DFT results

Q: What does harmonic transition-state theory on RPBE//rev-vdW-DF2 give for the reaction Ir(CH2CHCH2)3* → Ir(CH2CHCH2)2(CH2CCH2)* + H* on Ir(111) precovered with 1.9 CH2CHCH2 per nm² (1.61 nm² cell) (remark: any barrier to entering the layer is left out; may be too fast, as any rise to the separated fragments isn't counted)?
A: The log10 of the probability of reaction per impinging gas molecule at 300 °C, provided the layer does not block it is -21.1.

Task: estimate the harmonic transition-state theory on r2SCAN+rVV10//rev-vdW-DF2 result for MoF₅* → MoF₄* + F* on the Si-terminated tetragonal MoSi₂(112) surface with 3.2 N(CH₃)₂/nm² preadsorbed (simulation cell of 1.24 nm² in the surface plane) (remark: the same calculation in rev-vdW-DF2 missed its lab check on clean surfaces' barriers; no saddle, as the path falls straight to the products; may be too fast, as any rise to the separated fragments isn't counted; further bonds break past the saddle).
Answer: log10 of the probability of reaction per impinging gas molecule at 300 °C, provided the layer does not block it 0.0

Q: What does harmonic transition-state theory on RPBE//rev-vdW-DF2 give for cleavage of one Mo–N(CH₃)₂ bond in adsorbed Mo((CH₃)₃CN)2(N(CH₃)₂)2 to give Mo((CH₃)₃CN)2(N(CH₃)₂)* + N(CH₃)₂* on the Mo(321) slab precovered by 9.0 NH species per nm² (simulation cell of 1.67 nm² in the surface plane) (remark: the layer rearranges into a higher form than its reference, and a lower one may exist; the search may have missed a lower arrangement of the layer; any barrier to entering the layer is left out; may be too fast, as any rise to the separated fragments isn't counted)?
A: The log10 of the probability of reaction per impinging gas molecule at 300 °C, provided the layer does not block it is -22.2.

Q: What does harmonic transition-state theory on RPBE//rev-vdW-DF2 give for the reaction Ru(dmpd)2* → Ru(dmpd)* + dmpd* on Ru(0001) precovered with 1.3 dmpd per nm² (1.59 nm² cell, dmpd: 2,4-dimethylpentadienyl) (remark: any barrier to entering the layer is left out; the saddle is mainly another motion than the bond's breaking; may be too fast, as any rise to the separated fragments isn't counted)?
A: The log10 of the probability of reaction per impinging gas molecule at 300 °C, provided the layer does not block it is -31.4.

Q: What does harmonic transition-state theory on RPBE//rev-vdW-DF2 give for the reaction SiCl4* → SiCl3* + Cl* on Si-terminated TaSi2(10-12) precovered with 6.5 Br per nm² (1.53 nm² cell) (remark: the barrier may be too high, as the path starts above the reactants' lowest state; the layer rearranges into a higher form than its reference, and a lower one may exist; DFT didn't follow the whole path; may be too fast, as any rise to the separated fragments isn't counted)?
A: The log10 of the probability of reaction per impinging gas molecule at 300 °C, provided the layer does not block it is -35.5.

Q: What does harmonic transition-state theory on rev-vdW-DF2 give for the reaction RhCl(PF3)2* → Rh(PF3)2* + Cl* on Rh(211) precovered with 11.2 B per nm² (1.78 nm² cell) (remark: this method missed its lab check on clean surfaces' barriers; the surface itself rearranges; only an estimate, as no saddle converged; may be too fast, as any rise to the separated fragments isn't counted)?
A: The log10 γ at 300 °C, γ = reaction probability per gas-surface collision is 0.0.